Within r2SCAN+rVV10, a surface Al atom (bonded to 5 O, and to O of the adsorbate; 2.1 Å below the adsorbate-free surface's top heavy atom) beside intact adsorbed CoCp(CO)2 on amorphous Al2O3 with a surface OH density of 7.2 nm⁻² (surface concentration Γ = 0.90 nm⁻²) (remark: one small patch, and a learned potential made the glass; the surface is metastable, as it has a lower form) is found to have a smallest bond length d(Al–O) of 1.82 Å, an Al-O bond length (max) of 1.98 Å and an Al–O(ads) bond length of 2.22 Å.